[a photovoltaic cell's simulation (drift-diffusion from r2SCAN+rVV10 and HSE06, with an input set by hand)] TeS7 [P21/c], light: 450, lifetime: 1, gap: HSE06, bands: semilocal, shift: -0.15 (remark: with an input set by hand): monochromatic cell efficiency η at 450 nm = 47.5 %, open-circuit voltage under 450 nm laser illumination = 1.80 V, short-circuit responsivity under a 450 nm laser = 337 mA/W, PV cell fill factor under monochromatic laser light at 450 nm = 78 %
[a photovoltaic cell's simulation (drift-diffusion, with HSE06's gap and AMSET on r2SCAN's bands)] LiInSe2 [R-3m]: monochromatic cell efficiency η at 450 nm = 29.5 %, PV cell fill factor under monochromatic laser light at 450 nm = 80 %, short-circuit responsivity under a 450 nm laser = 348 mA/W, open-circuit voltage under 450 nm laser illumination = 1.06 V
[a photovoltaic cell's simulation (drift-diffusion, with HSE06's gap and AMSET on r2SCAN's bands)] RbCuS [Cmcm], light: 450, lifetime: 1, gap: HSE06, bands: semilocal: monochromatic cell efficiency η at 450 nm = 64.5 %, open-circuit voltage under 450 nm laser illumination = 2.19 V, short-circuit responsivity under a 450 nm laser = 332 mA/W, PV cell fill factor under monochromatic laser light at 450 nm = 89 %
[a photovoltaic cell's simulation (drift-diffusion, with HSE06's gap and AMSET on r2SCAN's bands)] β-PbO [Pbcm]: monochromatic cell efficiency η at 450 nm = 0.00 %
[a photovoltaic cell's simulation (drift-diffusion, with HSE06's gap and AMSET on r2SCAN's bands)] MgCd3S4 [I-42m], light: 450, lifetime: 1, gap: HSE06, bands: semilocal: monochromatic cell efficiency η at 450 nm = 62.1 %, open-circuit voltage under 450 nm laser illumination = 2.15 V, short-circuit responsivity under a 450 nm laser = 355 mA/W, PV cell fill factor under monochromatic laser light at 450 nm = 81 %
[a photovoltaic cell's simulation (drift-diffusion, with HSE06's gap and AMSET on r2SCAN's bands)] ZnAl2Te4 [I-4], light: 450, lifetime: 1, gap: HSE06, bands: semilocal: monochromatic cell efficiency η at 450 nm = 50.6 %, open-circuit voltage under 450 nm laser illumination = 1.69 V, short-circuit responsivity under a 450 nm laser = 356 mA/W, PV cell fill factor under monochromatic laser light at 450 nm = 84 %